DFT results

Formula & Symmetry & System & Method & Remark & Result \\
\hline
(001)-oriented AuCu2 surface & I4_1/amd & film 11.5 angstroms in thickness & HISS & - & density of states within about 0.2 eV of the Fermi level 0.203 states/eV per atom \\
(110)-oriented IrRh surface & Pmmn & film 6.6 angstroms in thickness & HSE & - & density of states within about 0.2 eV of the Fermi level 0.870 states/eV per atom \\
La3Ni3Ge2 & - & (001) thin film, film thickness ~8 Å, plane indexed on the ordered lattice, Sc replacing the outermost La atoms & vdW-DF2 & - & density of states within about 0.2 eV of the Fermi level 1.336 states/eV per atom \\
(11-20)-oriented ordered PdIn0.5Ga0.5 surface & P6_3/mmc & film 8.3 angstroms in thickness & WC & - & density of states within about 0.2 eV of the Fermi level 0.414 states/eV per atom \\
(010)-oriented Ca3Zn2Si4 surface & C2/m & film 4.1 angstroms in thickness & GGA-PBEsol & - & density of states within about 0.2 eV of the Fermi level 0.714 states/eV per atom \\
Zr3Au2Zn4 & - & (001) film, about 14 Å thick ({10-11} on the underlying hexagonal axes), with Mg for the outermost Zn & GGA-PBEsol & - & density of states within about 0.2 eV of the Fermi level 0.586 states/eV per atom \\
(10-10)-oriented hexagonal NiS surface & - & film 8.8 angstroms in thickness & r²SCAN & - & density of states within about 0.2 eV of the Fermi level 0.717 states/eV per atom \\
(101)-oriented WRu3Al2 surface & P4/mmm & film 11.4 angstroms in thickness & GGA-PBEsol & - & density of states within about 0.2 eV of the Fermi level 0.645 states/eV per atom \\
Au2Cu & I4/mmm & (001) surface, 5.5 Å film & r²SCAN & - & density of states within about 0.2 eV of the Fermi level 0.271 states/eV per atom \\
LiSr2RuO6 & I4/m & - & GGA-PBEsol & - & density of states within about 0.2 eV of the Fermi level 0.532 states/eV per atom; spin polarisation near the Fermi level 15.55 %; largest spin moment on one atom 0.157 μB \\
(110)-oriented ZrNi2Sn surface & Fm-3m & film 4.4 angstroms in thickness & r²SCAN & - & density of states within about 0.2 eV of the Fermi level 0.814 states/eV per atom \\
TaSn2S2Se4 & C2/m & 2D form, layer count 1 & SG4 & - & density of states within about 0.2 eV of the Fermi level 0.185 states/eV per atom \\
Fe2Co & - & (001) thin film, ~12 Å slab cut parallel to the {110} planes of the cubic parent structure & vdW-DF-C09 & - & density of states within about 0.2 eV of the Fermi level 0.891 states/eV per atom; spin polarisation near the Fermi level -46.49 %; largest spin moment on one atom 2.671 μB \\
YPt2Sn & - & (10-10) thin film, thickness ≈ 12 Å, Ni substituted for the outermost Pt & HSE & - & density of states within about 0.2 eV of the Fermi level 0.305 states/eV per atom \\
ScCu2Si & Cmcm & - & HISS & - & density of states within about 0.2 eV of the Fermi level 0.272 states/eV per atom \\
Ti4BiN2S & P-6m2 & - & HSE12 & - & density of states within about 0.2 eV of the Fermi level 0.340 states/eV per atom \\
TaRuCoGa & F-43m & (110) surface, 4.3 Å film & GGA-PBEsol & - & density of states within about 0.2 eV of the Fermi level 0.582 states/eV per atom; largest spin moment on one atom 0.000 μB \\
PtInF6 & C2/m & 2D form, 2 layers thick & r2SCAN+D3(BJ) & doubtful: the average over energy may be far from the value at the Fermi level itself, and can even change the other way & density of states within about 0.2 eV of the Fermi level 0.635 states/eV per atom \\
Co4PtNi & P6/mmm & - & HSE12s & doubtful: the cells may be in different spin or electronic states, so their differences needn't come from the stated change & density of states within about 0.2 eV of the Fermi level 0.326 states/eV per atom; spin polarisation near the Fermi level -33.95 %; largest spin moment on one atom 2.317 μB \\
(110)-oriented SrCaAuAl surface & Amm2 & film 10.9 angstroms in thickness & LDA & - & density of states within about 0.2 eV of the Fermi level 0.797 states/eV per atom \\
Rh3Ni4 & - & (001) film, about 12 Å thick ({100} on the underlying cubic axes) & GGA-PBEsol & doubtful & density of states within about 0.2 eV of the Fermi level 1.776 states/eV per atom \\
(001)-oriented Hf2Nb2C3 surface & C2/m & film 16.0 angstroms in thickness & r2SCAN+SOC & - & density of states within about 0.2 eV of the Fermi level 0.444 states/eV per atom \\
(10-11)-oriented Ta3C2 surface & R-3c & film 9.0 angstroms in thickness & r²SCAN & - & density of states within about 0.2 eV of the Fermi level 0.519 states/eV per atom \\
(11-20)-oriented VNbCSn surface & P-6m2 & film 4.7 angstroms in thickness & GGA-PBEsol & - & density of states within about 0.2 eV of the Fermi level 0.621 states/eV per atom \\
BaInGe & P3m1 & (11-20) surface, 6.8 Å film & HSE & - & density of states within about 0.2 eV of the Fermi level 0.318 states/eV per atom \\
(010)-oriented Sc3SbSe2 surface & C2/c & film 17.6 angstroms in thickness & HSE & - & density of states within about 0.2 eV of the Fermi level 0.465 states/eV per atom \\
(100)-oriented HfGe2BiO8 surface & I-4m2 & film 6.8 angstroms in thickness & GGA-PBEsol & - & density of states within about 0.2 eV of the Fermi level 0.204 states/eV per atom \\
MnIr5 & Cmmm & (010) surface, 17.0 Å film & GGA-PBEsol & - & density of states within about 0.2 eV of the Fermi level 0.974 states/eV per atom; spin polarisation near the Fermi level 18.11 %; largest spin moment on one atom 2.213 μB \\
(101)-oriented Ba5Zn4Ga surface & P4/mmm & film 11.7 angstroms in thickness & vdW-DF3-opt2 & doubtful & density of states within about 0.2 eV of the Fermi level 0.906 states/eV per atom \\
(001)-oriented ReTe2 surface & Pa-3 & film 13.1 angstroms in thickness & vdW-DF2 & - & density of states within about 0.2 eV of the Fermi level 0.591 states/eV per atom \\
(110)-oriented Y5Zn surface & P4/mmm & film 5.0 angstroms in thickness & r²SCAN & - & density of states within about 0.2 eV of the Fermi level 1.928 states/eV per atom \\
(001)-oriented Nb5Se4 surface & I4/m & film 5.1 angstroms in thickness & MS0 & doubtful & density of states within about 0.2 eV of the Fermi level 0.560 states/eV per atom \\